r2SCAN+rVV10 run on pyrite-type PdSe2 finished: magnetization M = 0.00 μ_B/atom
r2SCAN+rVV10 run on Nb3W (Fm-3m) finished: magnetization M = 0.00 μ_B/atom
DFT (r2SCAN) run on Ni5SiP (P4/mmm) finished: magnetization M = 0.00 μ_B/atom
DFT (r2SCAN) run on Mg2Zn3 (R-3m) finished: magnetization M = 0.00 μ_B/atom
r2SCAN+rVV10 run on NdZrSb (I4/mmm) (remark: 4f moments left out; the magnetic order is undecided) finished: magnetization M = 0.14 μ_B/atom
r2SCANh run on Sn2Rb2Te3 (P21/c) finished: magnetization M = 0.00 μ_B/atom
DFT (r2SCAN) run on InRhLu (Pnma) finished: magnetization M = 0.00 μ_B/atom
DFT-PBEsol run on MgBi8Ca8K7Cl48 (P1) (remark: the magnetic order is undecided) finished: magnetization M = 0.01 μ_B/atom